According to a collision-limit estimate on PBE0-D3(BJ), the gas-phase reaction [Y(OEt)3]2 → 2 Y(OEt)3 (remark: not checked against measurements) has a log10 of an upper bound on the high-pressure rate constant in s⁻¹ (200 °C) of -5.9, a log10 of an upper bound on the high-pressure rate constant in s⁻¹ (300 °C) of -0.8 and a log10 of an upper bound on the high-pressure rate constant in s⁻¹ (400 °C) of 2.8. At the a collision-limit estimate on ωB97M-V//PBE0-D3(BJ) level, the gas-phase reaction NiCl2(PH3) → NiCl2 + PH3 (remark: not checked against measurements; a ground state's spin is unsure) shows a log10 of an upper bound on the high-pressure rate constant in s⁻¹ (200 °C) of 7.4, a log10 of an upper bound on the high-pressure rate constant in s⁻¹ (300 °C) of 8.9 and a log10 of an upper bound on the high-pressure rate constant in s⁻¹ (400 °C) of 9.9. According to a collision-limit estimate on ωB97M(2)//PBE0-D3(BJ), the gas-phase reaction CaBr2 → CaBr + Br (remark: not checked against measurements) has a log10 of an upper bound on the high-pressure rate constant in s⁻¹ (200 °C) of -29.6, a log10 of an upper bound on the high-pressure rate constant in s⁻¹ (300 °C) of -21.5 and a log10 of an upper bound on the high-pressure rate constant in s⁻¹ (400 °C) of -15.9. According to a collision-limit estimate on r²SCAN-D4//PBE0-D3(BJ), the gas-phase reaction Ni(PF3)2 → Ni(PF3) + PF3 (remark: not checked against measurements) has a log10 of an upper bound on the high-pressure rate constant in s⁻¹ (200 °C) of -2.8, a log10 of an upper bound on the high-pressure rate constant in s⁻¹ (300 °C) of 0.8 and a log10 of an upper bound on the high-pressure rate constant in s⁻¹ (400 °C) of 3.3.